* NaLi2ICl6 [P1]: r2SCAN+rVV10 shifted to the HSE06 gap refractive index at 53° from [001] at a wavelength of 589 nm 1.62, n (λ = 589 nm, E at 25° to b) 2.17, refractive index at 41° from [001] at a wavelength of 589 nm 2.27
* Sr2ZnTeO6 [C2/m]: r2SCAN shifted to the HSE06 gap refractive index n along [010] at λ = 589 nm 1.96, refractive index at 589 nm nearly normal to the bc plane 1.96, refractive index at 7° from [001] at a wavelength of 589 nm 1.97
* K3Mn(AsO4)2 [C2/m]: r2SCAN+U shifted to the HSE06 gap RI at 589 nm (vibration direction 25° from a) 1.73, refractive index at 27° from [001] at a wavelength of 589 nm 1.83, refractive index n along [010] at λ = 589 nm 1.83
* CsGdCr2O8 [P-3m1]: r2SCAN shifted to the HSE06 gap ordinary refractive index at 589 nm 1.94, nc(589 nm) 1.96
* thallium copper niobium sulfide TlCu2NbS4 [Ama2]: r2SCAN shifted to the HSE06 gap refractive index for 589 nm light polarised parallel to the a-axis 2.76, refractive index n along [010] at λ = 589 nm 2.78, nc(589 nm) 2.91
* Rb(NH3)2Br [C2/c]: r2SCAN+rVV10 shifted to the HSE06 gap refractive index at 54° from [001] at a wavelength of 589 nm 1.60, refractive index n along [010] at λ = 589 nm 1.61, RI at 589 nm (vibration direction 17° from a) 1.62
* Mg2ZnAsN [P4/mmm]: r2SCAN shifted to the HSE06 gap ordinary refractive index at 589 nm 3.64, nc(589 nm) 3.50
* Cs3ReCl2F6 [C2/m]: r2SCAN shifted to the HSE06 gap nc(589 nm) 0.86, refractive index along a* (λ = 589 nm) 1.56, refractive index n along [010] at λ = 589 nm 1.58